Computed values

| formula | symmetry | case | functional | mean interatomic distance between aluminum and its 12 nearest neighbouring atoms [Å] |
|---|---|---|---|---|
| Ca2Al2Ga2SnGe | Cmm2 | 2 + 2 superlattice | r2SCAN meta-GGA | 3.088 |